[transition-state theory on rev-vdW-DF2//r2SCAN+rVV10] amorphous SiO2 with 4.1 OH/nm², H2O adsorbed on a full inhibitor layer of ethanol (bound by EtOH + OH* → C2H5O* + H2O; 3.4 per nm²), simulation cell cross-section 1.45 nm² (remark: r2SCAN+rVV10 missed its lab check on layers' densities and losses; one patch of a glass that a learned potential made; the slab has a lower form): Arrhenius activation energy of molecular desorption (250 °C) = 0.44 eV, log10 of the rate constant of molecular desorption in s⁻¹ (150 °C) = 11.2, log10 of the rate constant of molecular desorption in s⁻¹ (250 °C) = 12.2, log10 of the rate constant of molecular desorption in s⁻¹ (350 °C) = 12.9
[transition-state theory on rev-vdW-DF2//r2SCAN+rVV10] NH2/NH-terminated amorphous Si3N4 (4.3 NH2/nm², 4.3 NH/nm²), (ethylcyclopentadienyl)(pyrrolyl)ruthenium adsorbed on a full inhibitor layer of acetylacetone (enol) (bound by Hacac + NH2* → C5H7O2* + NH3; 3.4 per nm²), less one molecule per cell,, simulation cell cross-section 1.16 nm² (remark: not checked against measurements; one patch of a glass that a learned potential made; the slab has a lower form; with estimated vibrations): Arrhenius activation energy of molecular desorption (250 °C) = 0.61 eV, log10 of the rate constant of molecular desorption in s⁻¹ (150 °C) = 10.7, log10 of the rate constant of molecular desorption in s⁻¹ (250 °C) = 12.1, log10 of the rate constant of molecular desorption in s⁻¹ (350 °C) = 13.0
[transition-state theory on optB88-vdW//r2SCAN+rVV10] amorphous Al2O3 with a surface F density of 7.2 nm⁻², MoO2Cl2 adsorbed on a full inhibitor layer of aniline (bound by aniline → aniline*; 0.9 per nm²), simulation cell cross-section 1.11 nm² (remark: not checked against measurements; one patch of a glass that a learned potential made; the slab has a lower form; with estimated vibrations): Arrhenius activation energy of molecular desorption (400 °C) = 0.90 eV, log10 of the rate constant of molecular desorption in s⁻¹ (250 °C) = 8.5, log10 of the rate constant of molecular desorption in s⁻¹ (400 °C) = 10.4, log10 of the rate constant of molecular desorption in s⁻¹ (550 °C) = 11.6
[transition-state theory on optB88-vdW//r2SCAN+rVV10] bare ruthenium(0001), tricarbonyl(1,3-cyclohexadiene)ruthenium adsorbed on a full inhibitor layer of acetylacetone (enol) (bound by Hacac → C5H7O2* + ½ H2; 2.5 per nm²), less one molecule per cell,, simulation cell cross-section 1.57 nm² (remark: not checked against measurements; with estimated vibrations): Arrhenius activation energy of molecular desorption (250 °C) = 2.51 eV, log10 of the rate constant of molecular desorption in s⁻¹ (150 °C) = -9.0, log10 of the rate constant of molecular desorption in s⁻¹ (250 °C) = -3.2, log10 of the rate constant of molecular desorption in s⁻¹ (350 °C) = 0.6
[transition-state theory on r2SCAN+rVV10] bare tungsten(110), HfCl4 adsorbed on a full inhibitor layer of trichloro(propyl)silane (bound by Si(nPr)Cl3 → SiC3H7* + 3 Cl*; 1.3 per nm²), simulation cell cross-section 1.48 nm² (remark: not checked against measurements; with estimated vibrations): Arrhenius activation energy of molecular desorption (250 °C) = 0.99 eV, log10 of the prefactor of molecular desorption in s⁻¹ (250 °C) = 18.3, log10 of the rate constant of molecular desorption in s⁻¹ (150 °C) = 6.5, log10 of the rate constant of molecular desorption in s⁻¹ (250 °C) = 8.8, log10 of the rate constant of molecular desorption in s⁻¹ (350 °C) = 10.3